With r2SCAN, we obtain for a Zn atom (bonded to 5 O; 3.35 Å from the defect) at interstitial H (charge -1; as H on metal; nearest metals Zn at 1.7 Å, In at 1.9 Å, In at 2.8 Å, Zn at 3.0 Å and Zn at 3.2 Å) in a-InGaZnO (In:Ga:Zn = 3:1:2) (remark: such values missed their lab check; a learned potential made the glass; usually not the lowest form at this charge; includes a lasting rearrangement of the glass) a C_Q(⁶⁷Zn) of 25.8 MHz and a quadrupolar asymmetry parameter η<sub>Q</sub> of 0.53.
Calculations on the band of the wag of GeH2 bonded to two Ge (mixed with the twist of GeH2 bonded to two Ge; 2 modes per cell) at the reacting site before the step H* + H* → H2(g) (with both atoms from the first of two neighbouring top atoms that aren't dimerised (GeH-H and GeH-H); each site atom also has an outer H) on H-covered Ge(001)-2×1 (2.6 nm² cell) with r2SCAN+rVV10 yield a share of the assigned vibration in the band of 76 %.
With transition-state theory on optB88-vdW//r2SCAN+rVV10, we obtain for MoCl5 adsorbed on a full inhibitor layer of 3-hexyne (bound by hexyne + H* → C6H11*; 2.7 per nm²), less one molecule per cell, on amorphous TiO<sub>2</sub> surface bearing 4.1 OH groups per nm² (supercell area 1.46 nm², p<sub>gas</sub> = 10 Pa) (remark: not checked against measurements; one patch of a glass that a learned potential made; with estimated vibrations) a log10 of the equilibrium fractional coverage by the intact molecule at 400 °C, ignoring reactions of -2.8.
With optB88-vdW//rev-vdW-DF2, we obtain for the reaction N2H4* → 2 NH2* on Ru(0001) precovered with 1.9 (EtCp) per nm² (supercell area of 1.59 nm²) (remark: the same calculation in rev-vdW-DF2 missed its lab check on clean surfaces' barriers; the clean surface's cell may differ in width) a ΔE<sub>TS</sub> relative to the clean surface (gas-phase reference for both) of 0.56 eV.
Calculations on the reaction NH2* + aniline → NHPh* + NH3 (surface group's replacement) on (101)-oriented alpha-cristobalite SiO<sub>2</sub> with a surface concentration of 4.9 NH<sub>2</sub>/nm2 (cell area 1.63 nm²) with HSE06-D3(BJ)//r2SCAN+rVV10 with a ωB97M-V cluster correction (remark: not checked against measurements; the surface is metastable, as it has a lower form) yield an E(pre-reaction complex) − E(surface) − E(gas-phase reactant) of -0.76 eV, a reaction energy after byproduct desorption, relative to the separated reactants of -0.31 eV, a reaction energy ΔE from non-interacting reactants to adsorbed products, desorption not included of -0.74 eV and an energy required to desorb the gaseous product of 0.43 eV.
With collision-limit rate theory on r2SCAN-D4//ωB97X-D3(BJ), we obtain for the ligand-exchange pathway from TiF<sub>4</sub> + BH<sub>3</sub> to TiHF<sub>3</sub> + BH<sub>2</sub>F in the gas phase (remark: not checked against measurements; no saddle was found, and the real rate may be far lower) a common logarithm of an upper bound on the second-order rate coefficient in cm³ molecule⁻¹ s⁻¹ at 100 °C in the infinite-pressure limit of -16.3, a common logarithm of an upper bound on the second-order rate coefficient in cm³ molecule⁻¹ s⁻¹ at 200 °C in the infinite-pressure limit of -14.5, a common logarithm of an upper bound on the second-order rate coefficient in cm³ molecule⁻¹ s⁻¹ at 300 °C in the infinite-pressure limit of -13.3 and a common logarithm of an upper bound on the second-order rate coefficient in cm³ molecule⁻¹ s⁻¹ at 400 °C in the infinite-pressure limit of -12.5.
With DD-PBE0 on HSE06 geometries, we obtain for interstitial oxygen in corundum (Al<sub>2</sub>O<sub>3</sub>) (charge +2, spin 1, about C1 symmetry, nucleus: O with 1 O at 1.33 Å and 3 Al at 1.88 to 2.18 Å, 1.33 Å from the atom with the most spin) (remark: a lower, rearranged state exists; the ground state is unsure) an isotropic ¹⁷O hyperfine constant A<sub>iso</sub> of -15.2 MHz, an anisotropic ¹⁷O hyperfine coupling constant b (A∥ = a + 2b) of -21.7 MHz, an e²qQ/h for ¹⁷O of -15.5 MHz and an integrated spin magnetization in the atom's Voronoi volume of 0.248 electrons.
Calculations on Al(N(CH<sub>3</sub>)<sub>2</sub>)3 adsorbed on Al/Rh-terminated RhAl(110) with optB88-vdW//rev-vdW-DF2 (remark: the same calculation in rev-vdW-DF2 missed its lab check on binding energies) yield a Gibbs adsorption energy within the harmonic approximation at 200 °C and 10 Pa of -1.37 eV, a Gibbs adsorption energy within the harmonic approximation at 300 °C and 10 Pa of -1.06 eV and a Gibbs adsorption energy within the harmonic approximation at 400 °C and 10 Pa of -0.76 eV.